Simulation summary

Crystal & Space group & System & Theory & Remark & Result & measured \\
\hline
Y3PtIn5 & P31m & Ge substituting for In (9-fold site), 1 in 15 & PBEsol & - & energy of substitution -0.45 eV & - \\
Bi$_{3}$Te$_{2}$S & P$\bar{3}$m1 & Au atom occupying a Bi lattice site (next to 3 S), 1 out of 18 & HSE06 & doubtful: it includes the strain energy of another functional's geometry & energy of substitution 1.54 eV & - \\
Zn4SeTeS2 & Cm & - & PET-OMat-S (machine-learned potential) & - & S-wave velocity of the polycrystalline material 2.403 km/s; Debye temperature Θ$_{D}$ from the average sound velocity 279.5 K & - \\
GeSi$_{5}$ & R32 & (10$\bar{1}$1) slab, d$_{slab}$ = 11.1 Å, hydrogen termination & TASK & - & electron affinity 2.99 eV & - \\
Ge$_{2}$As$_{2}$Te$_{5}$ & P$\bar{3}$m1 & Ag atom occupying a Te lattice site (next to 3 As), 1 out of 20 & r2SCAN+rVV10 & - & theoretical HOMO-LUMO gap 0.000 eV & - \\
yttrium oxide & C2/m & - & HISS & - & incompressibility 159 GPa & Y2O3 (Ia-3): bulk modulus = 145 GPa \\
La$_{3}$Al$_{2}$Ga$_{2}$ & Immm & - & r2SCAN & - & volume 27.3 Å^3/atom & - \\
TiPd$_{5}$Si & P4/mmm & neutral Pd on the Ti site, relative to the pure elements, supercell of 28 atoms & r2SCAN & - & energy of formation 2.08 eV & - \\